PET-OMAD-S+D3(BJ) (machine-learned potential) run on trigonal Mo₂SSe₃ [P3m1], (0001) plane strained biaxially by +2% finished: energy relative to the unstrained cell = 10.94 meV/atom, mean in-plane stress, positive in tension = 4.703 GPa
DFT (LDA) run on rhombohedral KRbSn₂O₃ [R3̄m], +1.6% biaxial (0001) strain at constant perpendicular cell length finished: energy relative to the unstrained cell = 3.244 meV/atom, mean in-plane stress, positive in tension = 1.740 GPa
PET-OMat-S (machine-learned potential) run on tetragonal K₃ZnH₅ [I4/mcm], +1.5% biaxial (100) strain at constant perpendicular cell length finished: energy relative to the unstrained cell = 0.991 meV/atom, mean in-plane stress, positive in tension = 0.571 GPa
DFT-PBEsol run on anatase titania, -0.5% [110] uniaxial strain finished: energy relative to the unstrained cell = 0.144 meV/atom, uniaxial stress, positive in tension = -0.812 GPa
PET-OMat-S (machine-learned potential) run on monoclinic Ga₄As₃Sb [Cm], (001) plane strained biaxially by +1% finished: energy relative to the unstrained cell = 1.669 meV/atom, mean in-plane stress, positive in tension = 1.035 GPa
DFT (LDA) run on Ti6InPb [P-6m2], -3% biaxial strain in the (11-20) plane, other dimensions held finished: energy relative to the unstrained cell = 33.69 meV/atom, mean in-plane stress, positive in tension = -10.06 GPa
DFT-PBEsol run on rhombohedral TlBiSeTe [R3m], (0001) plane strained biaxially by -2% finished: energy relative to the unstrained cell = 4.817 meV/atom, mean in-plane stress, positive in tension = -1.240 GPa
PET-MAD-S 1.6+D3(BJ) (machine-learned potential) run on quartz-type germania, (0001) plane strained biaxially by +2.4% finished: energy relative to the unstrained cell = 3.347 meV/atom, mean in-plane stress, positive in tension = 1.617 GPa
PET-MAD-S 1.6 (machine-learned potential) run on molybdenum disulphide (MoS₂), nanosheet, strained +1.2% along both in-plane axes finished: energy relative to the unstrained cell = 4.498 meV/atom, mean in-plane stress, positive in tension = 1.969 N/m
non-SCC DFTB (tight binding) run on orthorhombic tridymite (silicon dioxide) [C222₁], +1.5% [100] uniaxial strain finished: energy relative to the unstrained cell = 0.437 meV/atom, uniaxial stress, positive in tension = 0.663 GPa
MACE-MPA-0 (machine-learned potential) run on tetragonal Pb₂ZrHfO₆ [P4mm], (001) plane strained biaxially by +0.5% finished: energy relative to the unstrained cell = 0.505 meV/atom, mean in-plane stress, positive in tension = 1.091 GPa
optB88-vdW run on rhombohedral SnGeBi₂Te₅ [R3m], shear strain of +4.5% between the [11̄00] and [0001] directions finished: energy relative to the unstrained cell = 0.804 meV/atom, shear stress = -0.017 GPa
DFT-PBEsol run on monoclinic Nb₈As₃P₅ [Cm], (001) plane strained biaxially by +2% finished: energy relative to the unstrained cell = 11.72 meV/atom, mean in-plane stress, positive in tension = 5.734 GPa
DFT-PBE run on tetragonal MgCoNi₂C [P4/mmm], shear strain of +1.5% between the [100] and [001] directions (remark: doubtful: it includes the strain energy of another functional's geometry) finished: energy relative to the unstrained cell = 0.677 meV/atom
DFT-PBEsol run on beta-tin-type indium(III) antimonide, (001) plane strained biaxially by -0.8% (remark: doubtful) finished: energy relative to the unstrained cell = 1.862 meV/atom
DFT-PBEsol run on zinc blende hafnium monocarbide [F4̄3m], under uniaxial strain of +2.4% in the [111] direction, other dimensions fixed finished: energy relative to the unstrained cell = 6.671 meV/atom, uniaxial stress, positive in tension = 5.806 GPa